DFT results

Task: estimate the linear response in r²SCAN result for B2 BePd (spin-orbit: if heavy).
Answer: λep 0.46

Task: estimate the linear response in r²SCAN result for YCaAs₂ (R3̄m, No. 166) (spin-orbit: if heavy).
Answer: λep 0.31